formula & symmetry & functional & Zr quadrupolar coupling magnitude [MHz] & highest NQR transition frequency for Zr [MHz] \\
\hline
monoclinic ordered Hf$_{0.25}$Zr$_{0.25}$Ti$_{0.5}$N & P2/m, No. 10 & r²SCAN & 1.84 & 0.495 \\